Simulation summary

Crystal & Symmetry & Case & Method & Remark & Result \\
\hline
2H-AlN & - & palladium replacing aluminum, overall spin moment 3 μB when the defect charge is 0, 2 μB when it is -1 & HSE06 hybrid DFT & such energies were too low in their lab check & vertical emission energy if radiative (electron capture at charge 0) 2.51 eV; vertical photoionization energy (electron release from charge -1) 3.66 eV; vertical emission energy if radiative (hole capture at charge -1) 1.94 eV; vertical photoionization energy (hole release from charge 0) 3.08 eV \\
bixbyite Y$_{2}$O$_{3}$ & - & vanadium replacing yttrium, Y sublattice position coordinated by 6 O atoms, mean separation 2.28 Å, total spin magnetization 2 μB (charge state 0), 3 μB (charge state -1) & HISS & such values missed their lab check & vertical emission energy if radiative (electron capture at charge 0) 0.50 eV; vertical photoionization energy (electron release from charge -1) 3.31 eV \\
rutile TiO2 & P42/mnm & Tc on Ti's site, net spin 3 μB at charge 0 and 2 μB at charge -1 & DD-r2SCAN & depends on the cell's size; the host also self-traps holes; such values missed their lab check & vertical emission energy if radiative (hole capture at charge -1) 2.18 eV \\
cubic MgO & Fm-3m, no. 225 & cobalt replacing magnesium, overall spin moment 1 μB when the defect charge is +2, 0 μB when it is +1 & r2SCAN meta-GGA & the spin is unsure; a lower electronic state was found; such energies were too low in their lab check & vertical emission energy if radiative (electron capture at charge +2) 4.71 eV; vertical photoionization energy (hole release from charge +2) 0.98 eV \\